Calculated properties

1. bare C54-TiSi2(001), Mo atom (in C6MoO5; bonded to 6 C) of reacted Mo(CO)6 (split into C6MoO5 (on Si and Ti) and O (on Si and Ti)), coverage 0.64 per nm²: RPBE ΔSCF on r²SCAN+rVV10 geometries (remark: its lab check passed, but had no case like this; the thin slab distorts; the surface is metastable, as it has a lower form; its calibration, in a metal, may not carry over; other products may be lower; less sure for a transition metal in a compound) binding energy of the Mo 3d5/2 photoemission line (zero at the Fermi level, calibrated using one measured line) 228.24 eV
2. bare Mo(110), surface Mo atom (bonded to H and 10 Mo, and to Si of the adsorbate; level with the adsorbate-free surface's top heavy atom; one of 2 alike) beside intact adsorbed SiH3(NMe2), coverage 0.89 per nm²: r²SCAN ΔSCF on r²SCAN+rVV10 geometries (remark: its lab check passed, but had no case like this; at best metastable, as a reacted form is lower) binding energy of the Mo 3d5/2 photoemission line (zero at the Fermi level, calibrated using one measured line) 227.64 eV, XPS chemical shift of Mo 3d5/2 from the substrate component -0.26 eV, Mo 3d5/2 initial-state shift vs. the substrate line -0.21 eV, Mo 3d5/2 final-state shift vs. the substrate line -0.05 eV
3. hydroxyl-covered monoclinic HfO2(001) with a bridging OH density of 7.6 × 10¹⁴ cm⁻², Mo atom (bonded to 2 O and 2 Cl, and to O of the surface) of intact adsorbed MoO2Cl2, 0.95 nm⁻² coverage: PBEsol ΔSCF on r²SCAN+rVV10 geometries (remark: its lab check passed, but had no case like this; its calibration, in a metal, may not carry over; less sure, as electrons probably drifted into a level that the hole pulls down; functionals disagree widely; less sure for a transition metal in a compound) binding energy Eb of the molybdenum 3d5/2 level with respect to the vacuum level of the surface without adsorbates (calibrated to one measured line) 237.37 eV
4. AlN(0001) with 0.75 F per top-layer Al atom, Mo atom (bonded to 2 O and 2 Cl, and to F of the surface) of intact adsorbed MoO2Cl2, 1.00 nm⁻² coverage: r²SCAN ΔSCF on r²SCAN+rVV10 geometries (remark: its lab check passed, but had no case like this; the slab has an unscreened polarization field; the slab's own field lowers the top's lines by roughly 0.55 eV against the substrate's; its calibration, in a metal, may not carry over; a bond of the surface opens; less sure, as electrons probably drifted into a level that the hole pulls down; functionals disagree widely; less sure for a transition metal in a compound) binding energy Eb of the molybdenum 3d5/2 level with respect to the vacuum level of the surface without adsorbates (calibrated to one measured line) 239.87 eV
5. fluorinated (110) surface of rutile SnO2 with 4.7 terminal and 4.7 bridging F atoms per nm², Mo atom (in Cl2MoO2; bonded to 2 O and 2 Cl, and to 2 F of the surface) of reacted MoO2Cl2 (turned into Cl2FMoO2 (with F from the slab, on F and Sn)), 0.78 nm⁻² coverage: r²SCAN ΔSCF on r²SCAN+rVV10 geometries (remark: its lab check passed, but had no case like this; its calibration, in a metal, may not carry over; other products may be lower; functionals disagree widely; less sure for a transition metal in a compound) binding energy Eb of the molybdenum 3d5/2 level with respect to the vacuum level of the surface without adsorbates (calibrated to one measured line) 239.40 eV